Calculated properties

bare W(110) slab, surface W atom (bonded to 10 W, and to Si of the adsorbate; level with the adsorbate-free surface's top heavy atom) beside the adsorbed product of the step SiH3* → SiH2* + H* (earlier: SiH4 dissociates at its bond to H), 0.88 nm⁻² coverage; r²SCAN ΔSCF on r²SCAN+rVV10 geometries (remark: its lab check passed, but had no case like this; the product may have lower forms); W 4f7/2 core-level binding energy (CLBE, Fermi-level reference, aligned to one measured peak) 31.23 eV; ΔBE(W 4f7/2) vs. the substrate peak -0.16 eV; initial-state component of the W 4f7/2 binding energy shift with respect to the substrate line 0.02 eV; W 4f7/2 core-level shift from the substrate line (final-state part only) -0.18 eV
vacancy-compensated Ga-doped Pca2₁ ZrO$_2$, Ga on 6.25% of cation sites and vacancies on 1.56% of O sites, on a (001) polar-phase template at -3% epitaxial strain, in its own energetically favored orientation, one Zr$_{30}$Ga$_2$O$_{63}$ quasirandom configuration; DFT-LDA (remark: not checked against measurements); relative energy (polar Pca2_1 film = 0) -57.5 meV per formula unit
bare β-Si3N4(10-10), surface N atom (bonded to 2 Si, and to Al of the adsorbate; level with the adsorbate-free surface's top heavy atom; one of 2 alike) beside reacted AlMe3 (split into CH3Al (on N) and 2 × CH3 (on Si)), coverage 0.76 per nm²; r²SCAN+rVV10 (remark: other products may be lower); N-Si bond distance 1.69 angstrom; N–Al(ads) bond length 1.84 angstrom
wurtzite AlN, N interstitial neighboring Hf replacing Al, charge +1, spin 1/2, about C1 symmetry, nucleus: Al with 4 N at 1.86 to 1.89 Å, 5.21 Å from the atom with the most spin; PBEsol on HSE06 geometries; aluminum-27 nuclear quadrupole coupling eQV_zz/h 2.25 MHz; Voronoi spin population of the atom 0.005 electrons